First-principles data

## AlRu$_2$As (space group No. 4)
HSE results
calculated E$_{gap}$: 0.6 eV